Calculated properties

We ran optPBE-vdW on HfZr2Hg3 (space group I4/mmm, tetragonal) (remark: doubtful: the average over energy may be far from the value at the Fermi level itself, and can even change the other way) and found that its near-Fermi-level density of states (DOS, window half-width ≈ 0.4 eV) is 0.803 states/eV per atom.

When TaNb2BiO10 (space group Cm, monoclinic) (at a pressure of 8 GPa) is calculated with r²SCAN, the a-axis length is 7.582 Å, the lattice parameter b is 7.406 Å, the lattice parameter c is 7.351 Å, the theoretical density is 6.878 g/cc and the mean nearest-neighbour (NN) spacing is 1.914 Å.